First-principles data

[LAK with a full core hole on r2SCAN geometries] amorphous InGaZnO4 generated with a cooling rate of 270 K/ps, O atom (neighbours Zn at 1.93 Å (which has 4 O), Zn at 2.05 Å (4 O), In at 2.18 Å (6 O), In at 2.39 Å (6 O); 2.59 Å from the defect) at an O vacancy (charge 0; the missing O was bonded to 1 In, 1 Ga and 2 Zn; nearest metals Ga at 1.5 Å, Zn at 1.8 Å, In at 2.3 Å, Zn at 2.6 Å and Ga at 3.4 Å), broadened by 1 eV, energy scale aligned to the experimental peak of ZnO (remark: such values missed their lab check; a learned potential made the glass; the structure isn't a minimum in HSE06; includes a lasting rearrangement of the glass): O K-edge absorption onset at a cross section of 0.25 Mb = 531.15 eV, spectral centroid Ec of the oxygen K-edge absorption in the range 528 to 548 eV = 538.42 eV, location of the 1st of 3 maxima in the O K-edge absorption cross-section = 532.9 eV, energy of the 2nd of 3 maxima in the oxygen K-edge X-ray absorption spectrum = 538.2 eV, energy position of peak 3 of 3 in the O K-edge absorption spectrum = 541.3 eV
[LAK with a full core hole on r2SCAN geometries] amorphous indium-gallium oxide (3:1 In:Ga), O atom (neighbours In at 2.11 Å (which has 6 O), In at 2.12 Å (5 O), In at 2.25 Å (5 O), In at 2.26 Å (6 O)), quenched sample no. 1, free of defects, convolved with a 1 eV broadening function, energies calibrated on the observed peak of ZnO (remark: such values missed their lab check; a learned potential made the glass): O K-edge absorption onset at a cross section of 0.25 Mb = 531.38 eV, spectral centroid Ec of the oxygen K-edge absorption in the range 528 to 548 eV = 538.39 eV, location of the 1st of 4 maxima in the O K-edge absorption cross-section = 533.1 eV, energy of the 2nd of 4 maxima in the oxygen K-edge X-ray absorption spectrum = 538.4 eV, energy position of peak 3 of 4 in the O K-edge absorption spectrum = 541.3 eV, O K-edge XANES peak energy (peak 4 of 4) = 547.0 eV
[LAK with a full core hole on r2SCAN geometries] amorphous indium gallium zinc oxide with an atomic ratio of In:Ga:Zn = 4:1:1, O atom (of a hydroxyl; neighbours In at 2.12 Å (which has 6 O), In at 2.12 Å (5 O), In at 2.38 Å (6 O); H at 0.978 Å; 0.98 Å from the defect) at interstitial H (charge +1; as a hydroxyl; nearest metals In at 2.3 Å, In at 2.6 Å, Zn at 2.6 Å, In at 2.6 Å and In at 2.8 Å), broadened by 1 eV, energy scale aligned to the experimental peak of ZnO (remark: such values missed their lab check; a learned potential made the glass): O K-edge absorption onset at a cross section of 0.25 Mb = 533.36 eV, spectral centroid Ec of the oxygen K-edge absorption in the range 528 to 548 eV = 539.45 eV, location of the 1st of 2 maxima in the O K-edge absorption cross-section = 535.5 eV, energy of the 2nd of 2 maxima in the oxygen K-edge X-ray absorption spectrum = 539.8 eV
[r2SCAN with a full core hole] amorphous indium-gallium oxide (1:1 In:Ga), O atom (neighbours Ga at 1.81 Å (which has 4 O), Ga at 1.89 Å (5 O), In at 2.16 Å (6 O)), quenched sample no. 3, free of defects, convolved with a 1 eV broadening function, energies calibrated on the observed peak of ZnO (remark: such values missed their lab check; a learned potential made the glass): O K-edge absorption onset at a cross section of 0.25 Mb = 532.61 eV, spectral centroid Ec of the oxygen K-edge absorption in the range 528 to 548 eV = 538.68 eV, location of the 1st of 2 maxima in the O K-edge absorption cross-section = 535.7 eV, energy of the 2nd of 2 maxima in the oxygen K-edge X-ray absorption spectrum = 539.4 eV